First-principles data

crystal	symmetry	system	theory	remark	result
(100)-oriented Ca3O7Ti2 surface	I4/mmm	outermost layer Ca3O7Ti2, subsurface Ca3O7Ti2, from the bulk band edges	DFT-r2SCAN	-	electron affinity 2.83 eV
β-gallium oxide	-	S–C complex (S_O–C_O)	DFT-HSE06	C_O–S_O(+4) may not be converged; the host may rearrange around C_O–S_O(+4)	transition level above valence band (+4/+2) 1.67 eV; transition level below conduction band (+4/+2) 2.52 eV
Ba2Ni3O8	C2/m	-	r2SCAN+U	-	volume 13.1 Å³ per atom
AgBi2F12	P-1	-	r2SCAN+rVV10	-	exfoliation energy 19.7 meV/Å²; exfoliation energy 33 meV/atom; layer ionisation energy 9.89 eV
LaNiGe2	Cmcm	(131) surface, ending in Ni over Ge	DFT-r2SCAN	-	tensile surface stress averaged over directions 0.7 N/m
(101)-oriented rutile magnesium fluoride surface	-	outermost layer F, subsurface Mg	DFT-r2SCAN	-	filled surface states above valence top 0.59 eV; empty surface states below conduction bottom 0.36 eV; tensile surface stress averaged over directions 0.9 N/m
tungstenite (tungsten disulfide)	P63/mmc	Hf atom occupying a W lattice site	DFT-HSE06	-	transition level above valence band (0/-1) 0.29 eV; transition level below conduction band (0/-1) 1.30 eV; transition level above valence band (-1/-2) 0.86 eV; transition level below conduction band (-1/-2) 0.72 eV
(001)-oriented stannite silver zinc tin sulfide surface	-	outermost layer a half-occupied layer of Ag, subsurface 2 S, from the bulk band edges	DFT-r2SCAN	-	ionization potential 5.16 eV
Cl2PdSe2	C2/m	-	DFT-HSE06	-	computed layer band gap 0.58 eV
(100)-oriented CrLa3N5 surface	I4/mcm	outermost layer La, subsurface 2 N	DFT-r2SCAN	The ionisation energy lies outside the usual range, so it may be wrong	outer atoms move out from slab middle (La) -0.35 Å
Cs3Au2Br11	P21/c	(010) surface, ending in Br over Cs	r2SCAN+rVV10	-	computed gap at face 0.67 eV
α-calcium silicon nitride	-	N-on-Si antisite, site 8c at 0.23 0.52 0.81	r2SCAN with HSE06 band edges	further charges may be stable	unpaired electrons (charge +1) 0.00; unpaired electrons (charge -1) 0.00; unpaired electrons (charge -2) 1; unpaired electrons (charge -3) 0.00